amorphous InGaO_x (In/Ga = 1/5), Ga atom (bonded to 5 O; to 4 O without the defect; 2.79 Å from the defect) at interstitial H (charge -1; as a hydroxyl; nearest metals Ga at 2.4 Å, Ga at 2.6 Å, Ga at 2.7 Å, Ga at 2.7 Å and Ga at 2.8 Å)
functional: HSE06 on r2SCAN geometries
remark: such values missed their lab check; a learned potential made the glass; metals trap two of the electrons, and in HSE06 such forms are almost never as stable as charge +1
⁷¹Ga quadrupole coupling C_Q (eQV_zz/h): -20.1 MHz